| crystal | symmetry | system | theory | remark | result |
|---|---|---|---|---|---|
| cristobalite-like germanium(IV) selenide | I-42d | B substituting for Ge (B_Ge) | r²SCAN+rVV10 | - | nearest-neighbour B–Se distance, charge state +1 1.93 Å; distance of the B atom from the lattice site, charge +1 0.65 Å; nearest-neighbour B–Se distance, charge state 0 2.04 Å; distance of the B atom from the lattice site, charge 0 0.19 Å; nearest-neighbour B–Se distance, charge state -1 2.05 Å; distance of the B atom from the lattice site, charge -1 0.02 Å |
| amorphous indium-gallium oxide (3:1 In:Ga) | - | O atom (bonded to 4 In at 2.10 to 2.30 Å), pristine, quenched model 4 | r²SCAN | such values missed their lab check; a learned potential made the glass | nuclear quadrupole coupling constant C_Q of ¹⁷O -1.89 MHz; quadrupole asymmetry parameter η 0.61 |
| pair of neutral Cr and Xe atoms in vacuum | - | lowest electronic state found, head-on collision, vs. center-of-mass energy | scalar-relativistic Hartree-Fock | not checked against measurements | minimum interatomic separation R_min in a collision at 1 eV 2.576 Å; minimum interatomic separation R_min in a collision at 3 eV 2.187 Å; minimum interatomic separation R_min in a collision at 10 eV 1.821 Å; minimum interatomic separation R_min in a collision at 30 eV 1.498 Å; minimum interatomic separation R_min in a collision at 100 eV 1.159 Å; minimum interatomic separation R_min in a collision at 300 eV 0.883 Å |
| gas-phase reaction Ca(OiPr)2 → CaH(OiPr) + Me2CO | - | - | CCSD(T)//ωB97M-V | not checked against measurements; the saddle lies below the separated products | enthalpy of activation at 298 K (one step) 128.7 kJ mol⁻¹ |
| HfO2:Ce (Pca2₁, Ce on 6.25% of cation sites) | - | (001) film, in-plane biaxial strain -1%, a single quasi-random Hf30Ce2O64 configuration | LDA | not checked against measurements | computed VBM–CBM gap (counting any defect levels) 2.20 eV |
| Mo(110) surface with a 1/2 ML (2×1) oxygen overlayer in threefold sites | - | Cl atom (bonded to Hf, and to 2 Mo of the surface) of intact adsorbed HfCl4, surface coverage 0.89 nm⁻² | r²SCAN ΔSCF on r²SCAN+rVV10 geometries | its lab check passed, but had no case like this; at best metastable, as a reacted form is lower | Cl 2p3/2 binding energy (referenced to the Fermi level, calibrated to one measured line) 198.94 eV |
| LaNi9Si2 | I4_1/amd | relaxed using the r2SCAN functional | HSE06 + Boltzmann transport with a constant relaxation time | the same calculation in r2SCAN missed its lab check on Hall coefficients for a constant mean free path; so anisotropic that a polycrystal's value can lie far from the mean | ordinary R_H at 295 K (H ∥ a, low-field limit, negative if electron-like) -1.50 ×10⁻¹⁰ m³/C; 295 K low-field ordinary Hall coefficient (B along c, electrons negative, holes positive) 0.479 ×10⁻¹⁰ m³/C; ordinary Hall effect (OHE) coefficient averaged over orientations at 295 K (weak field, negative for electrons) -0.842 ×10⁻¹⁰ m³/C |
| Re single atom on freestanding 1H-MoS2 (monolayer) with a 21.8° tilt grain boundary of 5-7 dislocation cores and Mo-Mo bonds | - | - | RPBE on r²SCAN+rVV10 geometries | the same calculation in r2SCAN+rVV10 missed its lab check; the saddle is unconfirmed | relative energy of the pass-through transition state (zero: adatom on pristine sheet) -3.34 eV |